At the DFT (r2SCAN) level, K5V3Cl12 (space group P-62m) shows an average on-site plus induced spin moment μ$_{s}$ per V of 2.66 μB.
According to r2SCAN+U, trigonal MnZnMgF$_{6}$ (space group P-31c, trigonal) has an average on-site plus induced spin moment μ$_{s}$ per Mn of 5 μB.